Simulation summary

Formula & System & Theory & Remark & Result \\
\hline
Si-doped AlSb (F-43m, 2.7×10²⁰ cm⁻³, 1.56% of Sb sites substituted) & periodically repeated neutral impurity, at the pure host's r2SCAN+rVV10 lattice constants, SOC not included & r2SCAN meta-GGA & not checked against measurements & energy of the L valley above the CBM (undoped) 0.229 eV; doping-induced shift of the L valley relative to the conduction band edge -0.001 eV; energy separation of the Γ valley from the lowest conduction band minimum in the undoped crystal 0.626 eV; doping shift ΔE$_{Γ}$ − ΔE$_{c}$ of the CB valley at Γ relative to the band edge -0.002 eV \\
GaSb (F-43m) with Te on 6.25% of the Sb sites (1.1×10²¹ cm⁻³) & periodic array of neutral dopants, at the undoped r2SCAN+rVV10 lattice, no spin-orbit coupling & TASK on r²SCAN geometries & not checked against measurements & energy of the L valley above the CBM (undoped) 0.225 eV; doping-induced shift of the L valley relative to the conduction band edge 0.039 eV; Δ-valley energy at 0.81 Γ–X relative to the CBM (undoped) 0.683 eV; doped-minus-undoped energy of the conduction valley at fraction 0.81 along Γ–X, each referenced to its own band edge 0.038 eV \\
Sn-doped GaAs (F-43m, 3.4×10²⁰ cm⁻³, 1.56% of As sites substituted) & periodically doped with neutral impurities, r2SCAN cell parameters from before doping, excluding SOC & r2SCAN meta-GGA & not checked against measurements; its carriers are neither clearly free nor bound & energy of the L valley above the CBM (undoped) 0.410 eV; doping-induced shift of the L valley relative to the conduction band edge -0.012 eV \\
Be-doped SiGe (F-43m, 3.7×10²⁰ cm⁻³, 1.56% of Si sites substituted) & ordered alloy, periodically repeated neutral dopants, lattice constants fixed at the undoped r2SCAN values, no SOC & r2SCAN meta-GGA & not checked against measurements & energy of the L valley above the CBM (undoped) 0.421 eV; doping-induced shift of the L valley relative to the conduction band edge -0.005 eV \\
F-43m AlSb with [Si_Sb] = 1.1×10²¹ cm⁻³ (6.25% of Sb sites) & periodically repeated neutral impurity, at the pure host's r2SCAN+rVV10 lattice constants, SOC not included & TASK on r²SCAN geometries & not checked against measurements & energy of the L valley above the CBM (undoped) 0.373 eV; doping-induced shift of the L valley relative to the conduction band edge 0.006 eV; energy separation of the Γ valley from the lowest conduction band minimum in the undoped crystal 0.956 eV; doping shift ΔE$_{Γ}$ − ΔE$_{c}$ of the CB valley at Γ relative to the band edge 0.008 eV \\
F-43m GaP with [Cd_Ga] = 1.5×10²¹ cm⁻³ (6.25% of Ga sites) & periodically doped with neutral impurities, r2SCAN cell parameters from before doping, excluding SOC & HSE06 on r²SCAN geometries & not checked against measurements & energy of the L valley above the CBM (undoped) 0.238 eV; doping-induced shift of the L valley relative to the conduction band edge -0.035 eV; energy separation of the Γ valley from the lowest conduction band minimum in the undoped crystal 0.505 eV; doping shift ΔE$_{Γ}$ − ΔE$_{c}$ of the CB valley at Γ relative to the band edge -0.007 eV \\
Cl-doped ZnTe (F-43m, 2.8×10²⁰ cm⁻³, 1.56% of Te sites substituted) & periodically repeated neutral impurity, at the pure host's r2SCAN+rVV10 lattice constants, SOC not included & TASK on r²SCAN geometries & not checked against measurements & energy of the L valley above the CBM (undoped) 0.262 eV; doping-induced shift of the L valley relative to the conduction band edge 0.218 eV \\
Mg-doped AlSb (F-43m, 5.4×10²⁰ cm⁻³, 3.12% of Al sites substituted) & periodically repeated neutral impurity, at the pure host's r2SCAN+rVV10 lattice constants, SOC not included & r2SCAN meta-GGA & not checked against measurements & energy of the L valley above the CBM (undoped) 0.229 eV; doping-induced shift of the L valley relative to the conduction band edge 0.001 eV; energy separation of the Γ valley from the lowest conduction band minimum in the undoped crystal 0.626 eV; doping shift ΔE$_{Γ}$ − ΔE$_{c}$ of the CB valley at Γ relative to the band edge 0.031 eV \\